DFT results

## NbN (space group Fm-3m), in uniaxial strain normal to (111), lateral lattice held
r²SCAN results
remark: in r2SCAN the structure is unstable, or nearly so, even before it's strained
P-wave modulus M at small strain: 411 GPa